Calculated properties

At the MACE-MPA-0 (machine-learned potential) level, tetragonal LiCuSO4 (space group I-4, no. 82) shows a shear modulus (Hill average) of 10.89 GPa, a Young's modulus (Hill average) of 30.28 GPa, an elastic constant C11 of 53.57 GPa, an elastic constant C12 of 33.88 GPa, an elastic constant C13 of 46.69 GPa and an elastic constant C33 of 71.76 GPa. At the r²SCAN+D3(BJ) level, monoclinic manganese vanadium sulfide MnV2S6 (space group C2/m, no. 12) (remark: doubtful) shows a net magnetic moment of 0.08 μB/atom.